First-principles data

MACE-MPA-0 (machine-learned potential) gives Bi1 Te3 Y4 (100) (#139) (6.1 Å thick film) a γ_surf of 0.3 J m⁻².

BEEF-vdW gives a neutral nitrogen antisite on the carbon site (N_C) in C1 N2 V1 W2 (#187) (24-atom supercell) a mean density of states in a window of roughly ±0.4 eV centred on E_F of 0.424 states/eV per atom.

DFT (r2SCAN) predicts that the (11-20) surface of SrMg2Zn2In2 (R-3m) (6.9 Å film) has an E_vac − E_F of 3.8 eV.

DFT-PBEsol predicts that selenium at the sulfur position (SeS) (site 2 of 2) in In3 S6 Sc1 (#146) (1 in every 18 substituted) has a calculated width of the largest electronic gap close to E_F of 1.331 eV and a calculated E_gap (HOMO-LUMO) of 1.331 eV.

r²SCAN+rVV10 predicts that Cr4 Ta1 W1 (#216) has a mean density of states in a window of roughly ±0.4 eV centred on E_F of 1.157 states/eV per atom.

DFT (r2SCAN) gives a neutral C interstitial in Ti4TaC4 (I4/m) (36-atom cell) a displacement d_max of the most displaced host atom of 0.088 angstrom.

HSEsol gives a neutral niobium vacancy (VNb) (site 2 of 3) in C1 Hf5 N7 Nb3 (#6) (32-atom supercell) a mean density of states in a window of roughly ±0.4 eV centred on E_F of 0.224 states/eV per atom.

DFT (LDA) gives a sheet of Sn2S3Te a CBM depth below vacuum of 5.6 eV.